{"formula": "NbRh", "sg": "P4/mmm", "case": "+1.6% biaxial strain in the (100) plane, other dimensions held", "xc": "BEEF-vdW", "softest optical mode frequency at q = 0 (negative if unstable) [cm-1]": 137.3}
{"formula": "SnPbGe₂", "sg": "Pmc2₁", "xc": "DFT (PBEsol)", "softest optical mode frequency at q = 0 (negative if unstable) [cm-1]": 24.59}